DFT results

Formula; Space group; Theory; Result
SrH2; P63/mmc; r2SCAN; "C11 87.8 GPa; C12 48.4 GPa; C13 17.2 GPa; C33 53.3 GPa; C44 35.6 GPa"
monoclinic Au3CuGe; No. 11; r2SCAN; "real relative permittivity (n² − k²) at 633 nm -12; imaginary part of the dielectric constant at a wavelength of 633 nm 25"
cubic MgCa3Sr; No. 221; r2SCAN; "Bader volume averaged over Sr sites 31.3 Å³; Bader volume averaged over Ca sites 31.1 Å³; Bader volume averaged over Mg sites 80.9 Å³"
trigonal YBaNaBr6; No. 163; r²SCAN+rVV10 shifted to the HSE06 gap; "zero-frequency electronic refractive index 1.76; high-frequency dielectric constant 3.10; optical constant n at 589 nm 1.80; long-wavelength Δn 0.005; birefringence Δn at 589 nm 0.005; V_d 31"